DFT results

## reaction RhCl(CO)2* → RhCl(CO)* + CO* on Si-terminated MnP-type RhSi(011) (axes b < a < c) precovered with 3.8 N(CH3)2 per nm², 1.58 nm² cell
harmonic transition-state theory on optB88-vdW//rev-vdW-DF2 results
remark: the same calculation in rev-vdW-DF2 missed its lab check on clean surfaces' barriers; may be too fast, as any rise to the separated fragments isn't counted
log10 of the forward rate constant in s⁻¹ at 200 °C: 2.9
log10 of the forward rate constant in s⁻¹ at 300 °C: 4.7
log10 of the forward rate constant in s⁻¹ at 400 °C: 6.0
log10 of the reactive sticking coefficient at 300 °C, neglecting site blocking by the layer: 0.0

## Si₃H₈* → SiH₃SiH₂SiH₂* + H* on Ni/Si-terminated NiSi(111) with 1.9 Cp/nm² preadsorbed, 1.54 nm² cell
harmonic transition-state theory on r²SCAN+rVV10//rev-vdW-DF2 results
remark: the same calculation in rev-vdW-DF2 missed its lab check on clean surfaces' barriers; getting through the layer probably has a higher barrier
log10 of the forward rate constant in s⁻¹ at 200 °C: 12.7
log10 of the forward rate constant in s⁻¹ at 300 °C: 12.5
log10 of the forward rate constant in s⁻¹ at 400 °C: 12.4
base-10 logarithm of the per-site reverse rate constant in s⁻¹ at 300 °C and unit coverages: 0.5
log10 of the reactive sticking coefficient at 300 °C, neglecting site blocking by the layer: -0.1

## the reaction CH3CH(CH3)OH* → CH3CH(CH2)OH* + H* on Rh(111) precovered with 1.9 acac per nm², 1.57 nm² cell, acac: acetylacetonate
harmonic transition-state theory on optB88-vdW//rev-vdW-DF2 results
remark: the same calculation in rev-vdW-DF2 missed its lab check on clean surfaces' barriers; may be too fast, as any rise to the separated fragments isn't counted
log10 of the forward rate constant in s⁻¹ at 200 °C: 4.6
log10 of the forward rate constant in s⁻¹ at 300 °C: 6.0
log10 of the forward rate constant in s⁻¹ at 400 °C: 7.0

## reaction SiH₃N(CH₃)₂* → SiH₂N(CH₃)₂* + H* on Si-terminated Mo₃Si(110) precovered with 3.0 CO per nm², 1.35 nm² cell
harmonic transition-state theory on RPBE//rev-vdW-DF2 results
remark: may be too fast, as any rise to the separated fragments isn't counted
log10 of the forward rate constant in s⁻¹ at 200 °C: 13.0
log10 of the forward rate constant in s⁻¹ at 300 °C: 13.1
log10 of the forward rate constant in s⁻¹ at 400 °C: 13.1
log10 of the reactive sticking coefficient at 300 °C, neglecting site blocking by the layer: 0.0

## the reaction MeCpH* → (MeCp)* + H* on Si-terminated HfSi(210) (axes b < c < a), MeCpH: 1-methylcyclopentadiene
harmonic transition-state theory on optB88-vdW//rev-vdW-DF2 results
remark: the same calculation in rev-vdW-DF2 missed its lab check on barriers; the saddle is mainly another motion than the bond's breaking
log10 of the forward rate constant in s⁻¹ at 200 °C: 7.8
log10 of the forward rate constant in s⁻¹ at 300 °C: 8.8
log10 of the forward rate constant in s⁻¹ at 400 °C: 9.5
base-10 logarithm of the per-site reverse rate constant in s⁻¹ at 300 °C and unit coverages: 1.9
log10 of the reaction probability per gas-surface collision at 300 °C: 0.0

## conversion of adsorbed RuHCl₃ and adsorbed hydrogen into adsorbed RuCl₃ and adsorbed H₂ on Al/Ru-terminated RuAl(110)
harmonic transition-state theory on r²SCAN+rVV10//rev-vdW-DF2 results
remark: the same calculation in rev-vdW-DF2 missed its lab check on barriers; the path's real top is probably higher; probably too high; only an estimate, as no saddle converged; the slab's lower magnetic state isn't used
base-10 logarithm of the per-site forward rate constant in s⁻¹ at 200 °C and unit coverages: 3.9
base-10 logarithm of the per-site forward rate constant in s⁻¹ at 300 °C and unit coverages: 5.7
base-10 logarithm of the per-site forward rate constant in s⁻¹ at 400 °C and unit coverages: 7.0
base-10 logarithm of the per-site reverse rate constant in s⁻¹ at 300 °C and unit coverages: 11.0

## reaction Ru(CH2CHCHCH2)(PhEt)* → Ru(CH2CHCHCH)(PhEt)* + H* on Ru(0001), PhEt: ethylbenzene
harmonic transition-state theory on RPBE//rev-vdW-DF2 results
remark: a bond is so stretched that an adsorbate may be little more than its pieces
log10 of the forward rate constant in s⁻¹ at 200 °C: 7.5
log10 of the forward rate constant in s⁻¹ at 300 °C: 8.4
log10 of the forward rate constant in s⁻¹ at 400 °C: 9.1

## reaction Co(Me-amd)2* → Co(CH3NC(CH2)NCH3)(Me-amd)* + H* on Si-terminated CoSi2(111) precovered with 8.1 Cl per nm², 1.49 nm² cell, Me-amd: N,N'-dimethylacetamidinate
harmonic transition-state theory on r²SCAN+rVV10//rev-vdW-DF2 results
remark: the same calculation in rev-vdW-DF2 missed its lab check on clean surfaces' barriers; the surface itself rearranges; includes a transfer of charge that depends on the cell, and is probably overstated; may be too fast, as any rise to the separated fragments isn't counted; may be bound too weakly, as this method favours another spin
log10 of the forward rate constant in s⁻¹ at 200 °C: -16.8
log10 of the forward rate constant in s⁻¹ at 300 °C: -11.9
log10 of the forward rate constant in s⁻¹ at 400 °C: -8.4

## reaction Al(N(CH3)2)2(CH3)* → Al(N(CH3)2)2* + CH3* on Al-terminated D023-ZrAl3(110)
harmonic transition-state theory on rev-vdW-DF2 results
remark: this method missed its lab check on barriers; no saddle was found on the path
log10 of the forward rate constant in s⁻¹ at 200 °C: 8.8
log10 of the forward rate constant in s⁻¹ at 300 °C: 9.7
log10 of the forward rate constant in s⁻¹ at 400 °C: 10.4
base-10 logarithm of the per-site reverse rate constant in s⁻¹ at 300 °C and unit coverages: 10.4
log10 of the reaction probability per gas-surface collision at 300 °C: 0.0

## reaction CoCl2* + Si* → CoCl* + SiCl* on Co/Si-terminated CoSi(100) precovered with 13.7 Si per nm², 1.17 nm² cell
harmonic transition-state theory on RPBE//rev-vdW-DF2 results
remark: it may split as it lands; the surface itself rearranges; the barrier may be too high, as the path starts above the reactants' lowest state; a lower path, on which other bonds change too, may exist; the path may rise further; the barrier may be too low, as DFT didn't follow the whole path; only an estimate, as no saddle converged
base-10 logarithm of the per-site forward rate constant in s⁻¹ at 200 °C and unit coverages: 2.6
base-10 logarithm of the per-site forward rate constant in s⁻¹ at 300 °C and unit coverages: 4.5
base-10 logarithm of the per-site forward rate constant in s⁻¹ at 400 °C and unit coverages: 5.8

## the reaction cyclo[C(CC)CHCHCHCH]* → CHCHCHCHCCC* on Mo(110) precovered with 10.7 O per nm², 1.12 nm² cell
harmonic transition-state theory on optB88-vdW//rev-vdW-DF2 results
remark: the same calculation in rev-vdW-DF2 missed its lab check on clean surfaces' barriers; the layer rearranges into a higher form than its reference, and a lower one may exist; the layer has a lower arrangement that the search missed; the barrier may be far too high, as the path may not begin at the reactant's lowest pose
log10 of the forward rate constant in s⁻¹ at 200 °C: -1.5
log10 of the forward rate constant in s⁻¹ at 300 °C: 1.1
log10 of the forward rate constant in s⁻¹ at 400 °C: 2.9
log10 k_b(300 °C) in s⁻¹, backward reaction: 5.3

## reaction Pt(MeCp)(CH3)3* + H* → Pt(CH3)3* + MeCpH* on Pt(111), MeCpH: 1-methylcyclopentadiene
harmonic transition-state theory on rev-vdW-DF2 results
remark: this method missed its lab check on barriers; only an estimate, as no saddle converged
base-10 logarithm of the per-site forward rate constant in s⁻¹ at 200 °C and unit coverages: 5.7
base-10 logarithm of the per-site forward rate constant in s⁻¹ at 300 °C and unit coverages: 7.1
base-10 logarithm of the per-site forward rate constant in s⁻¹ at 400 °C and unit coverages: 8.0
base-10 logarithm of the per-site reverse rate constant in s⁻¹ at 300 °C and unit coverages: -9.4

## cyclo[C(CH₃)(SiH₃)CHCHCHCH]* → cyclo[C(CH₃)(SiH₂)CHCHCHCH]* + H* on the Si-terminated ZrSi₂(021) surface (axes c < a < b)
harmonic transition-state theory on optB88-vdW//rev-vdW-DF2 results
remark: the same calculation in rev-vdW-DF2 missed its lab check on barriers
log10 of the forward rate constant in s⁻¹ at 200 °C: 11.3
log10 of the forward rate constant in s⁻¹ at 300 °C: 11.7
log10 of the forward rate constant in s⁻¹ at 400 °C: 11.9
base-10 logarithm of the per-site reverse rate constant in s⁻¹ at 300 °C and unit coverages: 3.3
log10 of the reaction probability per gas-surface collision at 300 °C: 0.0

## dissociation of adsorbed Ir(acac)(CO)₂ into Ir(acac)(CO)* and CO* on iridium(111) bearing a C₂H₅ precoverage of 5.0 nm⁻², 1.61 nm² cell, acac: acetylacetonate
harmonic transition-state theory on rev-vdW-DF2 results
remark: this method missed its lab check on clean surfaces' barriers; may be too fast, as any rise to the separated fragments isn't counted
log10 of the forward rate constant in s⁻¹ at 200 °C: 10.8
log10 of the forward rate constant in s⁻¹ at 300 °C: 11.2
log10 of the forward rate constant in s⁻¹ at 400 °C: 11.4
log10 of the reactive sticking coefficient at 300 °C, neglecting site blocking by the layer: 0.0

## reaction Hf(MeCp)(NH2)* → Hf(NH2)* + (MeCp)* on Hf/N-terminated HfN(100)
harmonic transition-state theory on optB88-vdW//rev-vdW-DF2 results
remark: the same calculation in rev-vdW-DF2 missed its lab check on barriers
log10 of the forward rate constant in s⁻¹ at 200 °C: -5.9
log10 of the forward rate constant in s⁻¹ at 300 °C: -2.6
log10 of the forward rate constant in s⁻¹ at 400 °C: -0.2
base-10 logarithm of the per-site reverse rate constant in s⁻¹ at 300 °C and unit coverages: 7.6

## the reaction MoH2Cp2* + H* → MoHCp2* + H2* on Si-terminated Mo5Si3(110)
harmonic transition-state theory on RPBE//rev-vdW-DF2 results
remark: a lower path, on which other bonds change too, may exist
base-10 logarithm of the per-site forward rate constant in s⁻¹ at 200 °C and unit coverages: -3.3
base-10 logarithm of the per-site forward rate constant in s⁻¹ at 300 °C and unit coverages: -0.4
base-10 logarithm of the per-site forward rate constant in s⁻¹ at 400 °C and unit coverages: 1.7
base-10 logarithm of the per-site reverse rate constant in s⁻¹ at 300 °C and unit coverages: -3.3

## CHCHCHCCH* dissociation to CHCHCH* + CHC* on NiAl(100)-Al
harmonic transition-state theory on r²SCAN+rVV10//rev-vdW-DF2 results
remark: the same calculation in rev-vdW-DF2 missed its lab check on barriers
log10 of the forward rate constant in s⁻¹ at 200 °C: -1.5
log10 of the forward rate constant in s⁻¹ at 300 °C: 1.0
log10 of the forward rate constant in s⁻¹ at 400 °C: 2.8
base-10 logarithm of the per-site reverse rate constant in s⁻¹ at 300 °C and unit coverages: -2.0

## elementary step SiHCl₃(ads) → SiHCl₂(ads) + Cl(ads) on PF₃-precovered (2.9 nm⁻²) δ-Ni₂Si(100) with Ni termination, indexed in the b < a < c setting, 1.05 nm² cell
harmonic transition-state theory on rev-vdW-DF2 results
remark: this method missed its lab check on clean surfaces' barriers; the layer rearranges into a higher form than its reference, and a lower one may exist; an adsorbed state may be short-lived; it may split as it lands
log10 of the forward rate constant in s⁻¹ at 200 °C: 7.9
log10 of the forward rate constant in s⁻¹ at 300 °C: 8.8
log10 of the forward rate constant in s⁻¹ at 400 °C: 9.3

## reaction Sc(Me-amd)Cp2* → Sc(cyclo[CCHCHCHCH])(Me-amd)(Cp)* + H* on Sc/Si-terminated ScSi(010) (axes c < a < b), Me-amd: N,N'-dimethylacetamidinate
harmonic transition-state theory on optB88-vdW//rev-vdW-DF2 results
remark: the same calculation in rev-vdW-DF2 missed its lab check on barriers; an adsorbate's ring lies on the surface, and has nearly left its metal
log10 of the forward rate constant in s⁻¹ at 200 °C: 4.9
log10 of the forward rate constant in s⁻¹ at 300 °C: 6.4
log10 of the forward rate constant in s⁻¹ at 400 °C: 7.5
base-10 logarithm of the per-site reverse rate constant in s⁻¹ at 300 °C and unit coverages: 2.4

## reaction Cu(hfac)(cod)* → Cu(cod)* + hfac* on Al-terminated θ-CuAl2(001) precovered with 15.9 Al per nm², 1.83 nm² cell, cod: 1,5-cyclooctadiene, hfac: hexafluoroacetylacetonate
harmonic transition-state theory on rev-vdW-DF2 results
remark: this method missed its lab check on clean surfaces' barriers; the surface itself rearranges; the saddle has no imaginary mode on a rigid slab; may be too fast, as any rise to the separated fragments isn't counted
log10 of the forward rate constant in s⁻¹ at 200 °C: 10.5
log10 of the forward rate constant in s⁻¹ at 300 °C: 10.9
log10 of the forward rate constant in s⁻¹ at 400 °C: 11.1

## MoO₂Br₂* → MoO₂Br* + Br* on H-precovered, Si-terminated tetragonal MoSi₂(112) (7.3 H/nm²), 1.24 nm² cell
harmonic transition-state theory on RPBE//rev-vdW-DF2 results
remark: the surface itself rearranges; the layer rearranges into a higher form than its reference, and a lower one may exist; the saddle has no imaginary mode on a rigid slab; may be too fast, as any rise to the separated fragments isn't counted
log10 of the forward rate constant in s⁻¹ at 200 °C: 3.8
log10 of the forward rate constant in s⁻¹ at 300 °C: 5.3
log10 of the forward rate constant in s⁻¹ at 400 °C: 6.4